Computed values

- W2Se3Te (P21/m), sheet, 2 layers: PBE+D3(BJ) ionization energy 4.45 eV
- monoclinic Li2 O3 Ti1 (C2/c, monoclinic), (010)-oriented surface, 12.8-Å-thick slab: GGA-PBEsol ionization energy 6.43 eV
- defect stannite ZnIn2Se4 (I-42m), (101) surface, 5.2 Å film: PBE+D3 ionization energy 6.27 eV
- Al5 In1 Se3 Te3, ultrathin sheet: r²SCAN (remark: doubtful) ionization energy 5.56 eV
- rhombohedral Br6 Pb1 Sn1 (R3, rhombohedral), ultrathin sheet, 1L: DFT-LDA (remark: doubtful) ionization energy 6.80 eV
- rhombohedral S1 Se1 W1 (R3m, rhombohedral), ultrathin sheet, 1L: PBE+D3(BJ) (remark: doubtful) ionization energy 5.73 eV
- F12 Mn1 Sb2, Sn dopant on a Sb site (SnSb) in a sheet, Sn doping level: 16.7%: GGA-PBEsol (remark: doubtful) ionization energy 8.35 eV
- tetragonal Ba1 S2 Te1 (P-421m, tetragonal), (100)-oriented surface, 7.2-Å-thick slab: GGA-PBEsol ionization energy 5.45 eV
- monoclinic In2Ge2O7, (110)-oriented surface, 5.3-Å-thick slab: PBEsol+D3 ionization energy 7.34 eV
- hexagonal Se1 Te1 W1 (P63mc, hexagonal), ultrathin sheet, 3-layer: HSE06@PBE (remark: doubtful: the step to a band edge, which was taken from another method's bands, may not hold here) ionization energy 5.47 eV
- alpha-quartz GeO2 (P3221, trigonal), (0001)-oriented surface, 5.7-Å-thick slab: PBE+D3 ionization energy 8.05 eV
- rhombohedral Cd2 Mg1 Te5 Zn2 (R3m, rhombohedral), (11-20)-oriented surface, 6.7-Å-thick slab: GGA-PBEsol ionization energy 5.32 eV
- Al2O3 (R-3), (11-20) surface, 7.2 Å film: PBE0@PBE ionization energy 8.99 eV
- CdMnTe2 (Pmn21), (100) surface, 9.2 Å film: GGA-PBE (remark: not the ground state) ionization energy 4.82 eV
- trigonal Cd1 Mg2 S4 Zn1 (P3m1, trigonal), (11-20)-oriented surface, 10.1-Å-thick slab: GGA-PBE ionization energy 6.18 eV
- GaTeCl, sheet: DFT-LDA ionization energy 6.51 eV
- monoclinic Pb5 S4 Te1 (C2/m, monoclinic), (110)-oriented surface, 8.2-Å-thick slab: PBE0@PBE ionization energy 5.42 eV
- rhombohedral Bi2 Ge1 Se2 Te2 (R3m, rhombohedral), ultrathin sheet, 1L: rev-vdW-DF2 ionization energy 5.23 eV
- monoclinic Al2 As1 P1 (Cm, monoclinic), (010)-oriented surface, 9.9-Å-thick slab: r²SCAN ionization energy 5.79 eV
- rhombohedral Ga1 In1 S2 (R3m, rhombohedral), ultrathin sheet, 1L: HSE06@PBE (remark: doubtful) ionization energy 7.06 eV
- rhombohedral Bi1 Sb1 Te3 (R3m, rhombohedral), ultrathin sheet, 2-layer: PBE+D3(BJ) (remark: doubtful) ionization energy 4.83 eV
- trigonal Hg1 O2 Zn1 (P3m1, trigonal), (11-20)-oriented surface, 6.8-Å-thick slab: GGA-PBEsol ionization energy 6.25 eV
- Al2 Cl3 Ga2 P3, slab cut parallel to the (100) plane, around 10 Å in thickness, indices relative to the ordered structure's axes, outermost P exchanged for Sb: HSE06@PBE ionization energy 5.40 eV
- monoclinic Pt1 S2 Se2 Sn1 (C2/m, monoclinic), ultrathin sheet, 2-layer: r²SCAN+rVV10 ionization energy 5.99 eV